- w-BN in P63mc, C substituting for N, 1 in 18: DFT-PBE (remark: doubtful) total magnetization of the cell 0.405 μB, maximum atom-resolved spin moment 0.072 μB
- LiC in Immm, neutral V_Li defect, supercell of 32 atoms: DFT-r2SCAN total magnetization of the cell 0.999 μB, maximum atom-resolved spin moment 0.088 μB
- Ga2Al2SiO8 in Cm, N_O defect (next to 2 Al and 1 Si), N doping level: 12.5%: DFT (LDA) total magnetization of the cell 1 μB, maximum atom-resolved spin moment 0.280 μB
- MnSe in R-3m, neutral Mn interstitial, 28-atom cell: DFT-PBE total magnetization of the cell 3 μB, maximum atom-resolved spin moment 4.134 μB
- epsilon-FeSi in P213, neutral Si-on-Fe antisite, 32-atom cell: DFT-PBE total magnetization of the cell 2 μB, maximum atom-resolved spin moment 0.426 μB
- HfZrSnSe6 in P3m1, neutral V_Se defect (site 5 of 6), supercell of 36 atoms: r2SCAN+D3(BJ) (remark: doubtful: the moment doesn't fit the electron count, so bands are partly filled on this k-mesh) total magnetization of the cell 1.778 μB, maximum atom-resolved spin moment 0.257 μB
- SiGe5N8 in Pm, C substituting for N (site 1 of 8), 1 in 16: DFT-r2SCAN total magnetization of the cell 1 μB, maximum atom-resolved spin moment 0.413 μB
- ordered Mg0.5Zn0.5Cl2 in C2/m, In_Mg defect, biaxially strained by +1.6% in (100) (hexagonal {0001}), doped at 1 in 6: PBE+D3(BJ) total magnetization of the cell 1 μB, maximum atom-resolved spin moment 0.311 μB
- HfSn2S5Se in P3m1, neutral Hf_i defect, supercell of 36 atoms: PBE+D3(BJ) (remark: doubtful) total magnetization of the cell 0.300 μB, maximum atom-resolved spin moment 0.032 μB
- CrTiCN in R3m, W substituting for Ti, under +2% of biaxial strain in the (0001) plane, 25% W: DFT-PBE (remark: not the ground state) total magnetization of the cell 8.124 μB, maximum atom-resolved spin moment 2.052 μB
- Si5GeN8 in Pm, C substituting for N (site 8 of 8), 6.25% C: SCAN total magnetization of the cell 1 μB, maximum atom-resolved spin moment 0.391 μB
- InSb in P3m1, neutral V_In defect, supercell of 36 atoms: DFT-PBE (remark: doubtful: the moment doesn't fit the electron count, so bands are partly filled on this k-mesh) total magnetization of the cell 0.604 μB, maximum atom-resolved spin moment 0.035 μB
- beta-BeO, Ga_Be defect, on 1 of 16 sublattice sites: DFT-r2SCAN total magnetization of the cell 1 μB, maximum atom-resolved spin moment 0.334 μB
- CsYO2 in P6_3/mmc, neutral V_O defect, supercell of 32 atoms: DFT-PBEsol (remark: doubtful) total magnetization of the cell 0.341 μB, maximum atom-resolved spin moment 0.037 μB
- AgCuS in Cmcm, neutral S_Ag defect, supercell of 24 atoms: DFT (LDA) (remark: doubtful) total magnetization of the cell 0.000 μB, maximum atom-resolved spin moment 0.000 μB
- ordered Ta0.5Nb0.5Co2 in F-43m, Al_Co defect, on 1 of 16 sublattice sites: DFT-PBE (remark: doubtful) total magnetization of the cell 0.013 μB